Computed values

With unimolecular rate theory on PBE0-D3(BJ), we obtain for gaseous IrCl3 (10 Pa in 100 Pa of N2) (remark: the same calculation in ωB97M-V missed its lab check on main-group rates; the vapour is mostly oligomers, which may decompose faster; faster routes may be missing; spin-orbit coupling is treated only roughly) a log10 of an upper bound on the total one-step unimolecular decomposition rate by way of monomers in s⁻¹ (100 °C) of -29.1, a log10 of an upper bound on the total one-step unimolecular decomposition rate by way of monomers in s⁻¹ (200 °C) of -18.9, a log10 of an upper bound on the total one-step unimolecular decomposition rate by way of monomers in s⁻¹ (300 °C) of -12.3, a log10 of an upper bound on the total one-step unimolecular decomposition rate by way of monomers in s⁻¹ (400 °C) of -7.8 and a temperature at which an upper bound on the total one-step unimolecular decomposition rate by way of monomers reaches 0.01 s⁻¹ of 660 °C.